DFT results

crystal & symmetry & system & theory & remark & energy of substitution [eV] \\
\hline
ordered Mg$_{0.25}$Zn$_{0.75}$Cu & P4/mmm & Ga$_\text{Zn}$ (site 3 of 3), substituted fraction x = 1/12 & MACE-MPA-0 (machine-learned potential) & - & -0.05 \\
rhombohedral BiAlO$_3$ & R3c & Sb$_\text{Al}$, substituted fraction x = 1/8 & HSE06 & doubtful: it includes the strain energy of another functional's geometry & 7.82 \\
V$_2$Ru$_3$ & I4/mmm & Zr$_\text{V}$, substituted fraction x = 1/10 & r2SCAN+rVV10 & - & 0.23 \\
Sr$_2$Ag$_2$SeTeF$_2$ & P4mm & Y$_\text{Sr}$ (site 1 of 2), substituted fraction x = 1/8 & AM05 & doubtful: it includes the strain energy of another functional's geometry & 1.36 \\
ordered In$_{0.25}$Ga$_{0.5}$Al$_{0.25}$As & Pmm2 & Fe$_\text{Ga}$ (site 1 of 2), substituted fraction x = 1/8 & PBEsol & - & 1.89 \\
Sc$_2$TiN$_3$ & I4/mmm & P$_\text{N}$ (next to 5 Sc and 1 Ti), substituted fraction x = 1/15 & PBEsol & - & 3.92 \\
VRuCoSi$_3$ & R3m & Pt$_\text{Ru}$, substituted fraction x = 1/4 & PBEsol & - & -0.76 \\
NiWO$_4$ & P2/c & Ga$_\text{W}$, substituted fraction x = 1/4 & r2SCAN+rVV10 & not the ground state & 5.70 \\
L12 TiAl$_3$ & Pm$\bar{3}$m & Si$_\text{Al}$, substituted fraction x = 1/48 & r²SCAN & - & 0.50 \\
Sr$_2$InNbO$_6$ & P2$_1$/c & Zr$_\text{Nb}$, substituted fraction x = 1/4 & r²SCAN & - & 1.17 \\
Mn$_2$CoSi & Pmmm & Ge$_\text{Si}$, substituted fraction x = 1/8 & r²SCAN & doubtful & 0.84 \\
WAl$_5$ & P6$_3$22 & Y$_\text{W}$, substituted fraction x = 1/8 & r2SCAN-L & doubtful: it includes the strain energy of another functional's geometry & 1.48 \\
Nb3NiS6 & P6322 & Ga substituting for Ni, 1 in 4 & BEEF-vdW & doubtful: it includes the strain energy of another functional's geometry & 0.04 \\
Co$_3$Si & P6$_3$/mmc & Pb$_\text{Co}$, substituted fraction x = 1/18 & r2SCAN+rVV10 & - & 3.77 \\
Au$_7$Ag$_5$ & C2/m & Zn$_\text{Ag}$ (next to 5 Ag and 7 Au), substituted fraction x = 1/15 & PET-MAD-S 1.6 (machine-learned potential) & - & -0.24 \\
ordered GaTe$_{0.25}$Se$_{0.5}$S$_{0.25}$ & P3m1 & Sb$_\text{S}$, substituted fraction x = 1/4 & r2SCAN+D3(BJ) & doubtful & 1.94 \\
Pt2Si3 & P63/mmc & Ga substituting for Si (6-fold site), 1 in 24 & AM05 & doubtful: it includes the strain energy of another functional's geometry & -0.41 \\
Pd$_2$Ag$_7$ & P$\bar{6}$2m & In$_\text{Ag}$ (13-fold site), substituted fraction x = 1/21 & PBEsol & doubtful & -0.81 \\
Pt$_3$Sn$_2$ & Cmcm & Cd$_\text{Sn}$ (7-fold site), substituted fraction x = 1/12 & r2SCAN+SOC & doubtful: it includes the strain energy of another functional's geometry & 0.96 \\
ZnGeAs$_2$ & P$\bar{4}$m2 & Al$_\text{Ge}$, substituted fraction x = 1/8 & r²SCAN & - & -0.70 \\
MgLaSn & P$\bar{6}$2m & Zr$_\text{La}$, substituted fraction x = 1/9 & LDA & doubtful: it includes the strain energy of another functional's geometry & 1.32 \\
A15 Mo3Ge & Pm-3n & Mg substituting for Ge, 1 in 8 & optB88-vdW & doubtful: it includes the strain energy of another functional's geometry & 0.91 \\
Pt3Cu2Al10 & I4/mmm & Zn substituting for Cu, 1 in 4 & r²SCAN & - & 0.49 \\
ScCd$_3$InO$_6$ & R3m & Zn$_\text{Cd}$ (site 2 of 3), substituted fraction x = 1/12 & MACE-MPA-0 (machine-learned potential) & - & -0.85 \\